Calculated properties

monoclinic zirconium dioxide, Na on the Zr site by DD-RSH-CAM (remark: a further charge may be stable) => highest stable defect charge state 1 e, lowest stable net charge -3 e
alpha-TeO2 in P41212, interstitial Zn by DD-RSH-CAM (remark: a further charge may be stable; a lower state may be missing; this method missed its lab check) => highest stable defect charge state 2 e, lowest stable net charge 0.00 e
rutile magnesium fluoride in P4_2/mnm, #136, O on the F site by r2SCAN with HSE06 band edges (remark: the carriers may be the host's own; a charge may not be stable; this method missed its lab check) => highest stable defect charge state 1 e
zinc-blende gallium antimonide in F-43m, #216, C interstitial defect by hybrid DFT (HSE06) (remark: a lower state may be missing; this method missed its lab check) => highest stable defect charge state 1 e, lowest stable net charge -1 e
zircon (ZrSiO4), Gd on the Si site by hybrid DFT (HSE06) (remark: the carriers may be the host's own; a charge may not be stable; not checked against measurements) => highest stable defect charge state 3 e
calcium fluoride in Fm-3m, #225, Ge on the Ca site by hybrid DFT (HSE06) (remark: a further charge may be stable) => highest stable defect charge state 2 e, lowest stable net charge -4 e
2H-molybdenum ditelluride in P6_3/mmc, #194, Nb on the Mo site by r2SCAN+rVV10 with HSE06 band edges (remark: this method missed its lab check) => highest stable defect charge state 0.00 e, lowest stable net charge -1 e
cubic boron nitride, Cl on the N site by hybrid DFT (HSE06) => highest stable defect charge state 2 e
zinc-blende AlAs in F-43m, Ca on Al's site by hybrid DFT (HSE06) (remark: not checked against measurements) => highest stable defect charge state 1 e, lowest stable net charge -1 e
alpha-gallium(III) oxide, Mn on the Ga site by r2SCAN with HSE06 band edges (remark: a charge may not be stable; the carriers may be the host's own; this method missed its lab check) => highest stable defect charge state 3 e
GeSi3 in P-4m2, In on Ge's site, an ordered alloy by DD-RSH-CAM (remark: this method missed its lab check) => highest stable defect charge state 0.00 e, lowest stable net charge -1 e
tetragonal rutile stannic oxide, Er on the Sn site by hybrid DFT (HSE06) (remark: a lower state may be missing; a charge may not be stable; the carriers may be the host's own; a further charge may be stable; not checked against measurements) => highest stable defect charge state 1 e
α-aluminium fluoride in R-3c, #167, Zr on the Al site by hybrid DFT (HSE06) (remark: this method missed its lab check) => highest stable defect charge state 1 e
hexagonal cadmium selenide, In on the Cd site by r2SCAN+rVV10 with HSE06 band edges (remark: this method missed its lab check) => highest stable defect charge state 1 e, lowest stable net charge 0.00 e
bixbyite indium(III) oxide in Ia-3, #206, P on the O site by r2SCAN with HSE06 band edges (remark: a further charge may be stable; this method missed its lab check) => highest stable defect charge state 5 e, lowest stable net charge 0.00 e
α-silicon nitride, Se on the N site, at the 6c position, 3 × Si at ⟨d⟩ = 1.73 Å by r2SCAN with HSE06 band edges (remark: this method missed its lab check) => highest stable defect charge state 1 e, lowest stable net charge -3 e
In3AlAs4 in P-43m, Ru on In's site, an ordered alloy by r2SCAN+rVV10 with HSE06 band edges (remark: a further charge may be stable) => highest stable defect charge state 1 e, lowest stable net charge 0.00 e
GaAl7N8 in Cm, Be on Ga's site, an ordered alloy by r2SCAN with HSE06 band edges (remark: a further charge may be stable; this method missed its lab check) => highest stable defect charge state 0.00 e, lowest stable net charge -1 e
4H-silicon carbide, La on the C site, 2b site, CN = 4 (Si), d_avg = 1.88 Å by DD-RSH-CAM (remark: a further charge may be stable; this method missed its lab check) => highest stable defect charge state 5 e, lowest stable net charge -1 e
dysprosia in Ia-3, #206, Hf on the Dy site, substitutional site 8a, coordination number 6 with O ligands, mean bond length at the site 2.28 Å by r2SCAN with HSE06 band edges (remark: a lower state may be missing; a charge may not be stable; a further charge may be stable; this method missed its lab check) => highest stable defect charge state 1 e, lowest stable net charge -1 e
ZB indium(III) phosphide, Si on the P site by DD-RSH-CAM (remark: this method missed its lab check) => highest stable defect charge state 1 e, lowest stable net charge -1 e
ZnInGaO4 in R3m, Na on Ga's site by r2SCAN with HSE06 band edges (remark: a further charge may be stable) => highest stable defect charge state 0.00 e, lowest stable net charge -2 e
tetragonal PTO in P4mm, #99, W on the Ti site by hybrid DFT (HSE06) (remark: a further charge may be stable) => highest stable defect charge state 2 e, lowest stable net charge 0.00 e
ordered In0.125Al0.875N in Cm, #8, Be on the Al site, chemically ordered alloy, 4b site, 4 N neighbors, mean bond length 1.89 Å by hybrid DFT (HSE06) (remark: a further charge may be stable; not checked against measurements) => highest stable defect charge state 0.00 e, lowest stable net charge -1 e